Calculated properties

Formula & Symmetry & Case & Functional & Remark & Defect formation energy [eV] \\
\hline
Cd$_{2}$MgSeTe$_{2}$ & C2, #5 & neutral magnesium vacancy, supercell size: 24 atoms, reference: pure elements & PET-OMAD-S (machine-learned potential) & - & 2.97 \\
CdCu$_{4}$Yb & F$\bar{4}$3m, #216 & neutral copper-on-cadmium antisite, supercell size: 24 atoms, reference: pure elements & PET-OMat-S (machine-learned potential) & - & 0.53 \\
ordered Hg$_{0.25}$Zn$_{0.75}$S$_{0.75}$Se$_{0.25}$ & R3m, #160 & neutral mercury-on-sulfur antisite (site 3 of 3), supercell size: 32 atoms, reference: pure elements & r²SCAN+rVV10+SOC & doubtful: it includes the strain energy of another functional's geometry & 3.02 \\
AsB$_{6}$P$_{2}$Sb$_{3}$ & P3m1, #156 & neutral boron-on-antimony antisite (site 2 of 3), supercell size: 48 atoms, reference: pure elements & LDA & doubtful: it includes the strain energy of another functional's geometry & 2.00 \\
ordered GaTe$_{0.375}$Se$_{0.5}$S$_{0.125}$ & Pm, #6 & neutral tellurium vacancy (site 3 of 3), supercell size: 32 atoms, reference: pure elements & PET-OMAD-S+D3(BJ) (machine-learned potential) & - & 2.32 \\
ordered W$_{0.5}$Mo$_{0.5}$Ge$_{0.5}$Si$_{1.5}$ & P4/mmm, #123 & neutral silicon vacancy (next to 4 Ge, 1 Mo, 1 Si and 4 W), supercell size: 48 atoms, reference: pure elements & r²SCAN & - & 1.92 \\
ordered Cs$_{1.5}$K$_{0.5}$AuP & Pm, #6 & neutral phosphorus vacancy (site 1 of 2), supercell size: 32 atoms, reference: pure elements & r²SCAN & - & 2.87 \\
Sn4Si4CGe7 & Pm & neutral Sn vacancy (site 2 of 4), 32-atom cell, from the pure elements & PET-OMAD-S (machine-learned potential) & - & 1.81 \\
GeInPd$_{4}$Pt & P4/mmm, #123 & neutral indium-on-palladium antisite, supercell size: 28 atoms, reference: pure elements & PBEsol & - & 0.20 \\
ordered Cd$_{0.75}$Zn$_{0.25}$O & Cmmm, #65 & neutral cadmium vacancy (site 2 of 2), supercell size: 32 atoms, reference: pure elements & MACE-MPA-0 (machine-learned potential) & - & 2.80 \\
As$_{4}$Ga$_{6}$PSb & Pm, #6 & neutral antimony-on-arsenic antisite (site 4 of 4), supercell size: 24 atoms, reference: pure elements & PBEsol & - & 0.70 \\
AlCaMgZn$_{2}$ & I$\bar{4}$m2, #119 & neutral magnesium interstitial, supercell size: 25 atoms, reference: pure elements & PET-OMat-S (machine-learned potential) & - & 1.75 \\
Al$_{3}$AuCa$_{3}$Ge$_{2}$ & P31m, #157 & neutral germanium-on-aluminum antisite, supercell size: 27 atoms, reference: pure elements & PBEsol & - & 0.46 \\
In6NP4As & P3m1 & neutral In-on-P antisite (site 4 of 4), 36-atom cell, from the pure elements & WC & doubtful: it includes the strain energy of another functional's geometry & 2.40 \\
IrCu7 & P4/mmm & neutral Cu vacancy (site 2 of 4), 32-atom cell, Cu-rich & r²SCAN & - & 1.20 \\
Y4AlCl5 & P-1 & neutral Y-site vacancy (next to 2 Al and 4 Cl), 30 atoms per supercell, pure elements as reference & LDA & doubtful: it includes the strain energy of another functional's geometry & 1.19 \\